Crystal & Symmetry & Case & Theory & Remark & Ionization potential [eV] \\
\hline
Ga$_{4}$Se$_{3}$S & Pmc2$_{1}$ & 2D sheet, 2 layers & HISS+SOC & doubtful & 6.50 \\
Cs2KIrF6 & Fm-3m & (110) surface, 6.4 Å film & r2SCAN+SOC & - & 3.60 \\
Ga$_{2}$BAs$_{2}$Sb & Imm2 & (100) surface plane, 7.8 Å film & r2SCAN & - & 5.26 \\
RbO3 & P21/c & (001) surface, 11.2 Å film & r2SCAN & - & 4.23 \\
cesium zinc tin telluride Cs$_{2}$ZnSnTe$_{4}$ & I$\bar{4}$2m & (100) surface plane, 9.0 Å film & LDA & - & 5.38 \\
alpha-IrLi$_{2}$O$_{3}$ & - & (010) surface plane, 8.4 Å film & HSE06 & doubtful: this k-mesh is coarse for a metal & 6.24 \\
potassium bismuth oxide KBiO$_{2}$ & C2/c & (100) surface plane, 12.8 Å film & TPSS & - & 5.07 \\
MgIn2Se4 & I-42m & (101) surface, 10.3 Å film & r2SCAN & - & 6.16 \\
baddeleyite-type TaNO & - & (100) surface plane, 9.8 Å film & WC & - & 6.63 \\
KBaSb & F-43m & (110) surface, 8.6 Å film & r2SCAN & - & 3.07 \\
BiCaO$_{2}$I & Cmcm & (110) surface plane, 10.5 Å film & HSE12 & - & 6.22 \\
nickel fluoride NiF$_{3}$ & - & (11$\bar{2}$0) surface slab, about 10 Å thick, with Br for the outermost F & HSE06 & - & 7.40 \\
Cu2ZnSiO4 & C2/m & (010) surface, 5.6 Å film & HSE12 & - & 6.24 \\
RbLiSnF6 & P312 & (11-20) surface, 8.1 Å film & SOGGA & - & 6.63 \\
AlGaAsSb & Pmm2 & (100) surface plane, 10.5 Å film & mTASK & - & 4.81 \\
yttrium molybdenum nitride YMoN$_{3}$ & P2$_{1}$/m & (010) surface plane, 5.4 Å film & HISS & - & 5.08 \\
cesium bismuth fluoride CsBi$_{2}$F$_{7}$ & - & (100) surface slab, about 7 Å thick (on the ordered crystal's own axes), with Br for the outermost F & r2SCAN & - & 7.40 \\
iridium fluoride IrF$_{3}$ & R$\bar{3}$c & (11$\bar{2}$0) surface plane, 7.4 Å film & r2SCAN+SOC & - & 6.66 \\
AlPSiS & P3m1 & sheet, 1 layer & HLE16 & doubtful & 7.62 \\
TiHf$_{2}$S$_{4}$Se$_{2}$ & - & 2D sheet & TPSS & - & 5.87 \\
NbS2H & R3m & sheet, 1 layer & LDA & - & 6.86 \\
LaBaNO & R3m & (11$\bar{2}$0) surface plane, 5.7 Å film & PBEsol & - & 2.19 \\
Hg$_{4}$MgSTe$_{4}$ & Imm2 & (010) surface plane, 9.1 Å film & HSE06 & - & 5.39 \\
lead telluride PbTe$_{2}$ & Pnnm & (001) surface plane, 9.5 Å film & HSE06 & - & 4.75 \\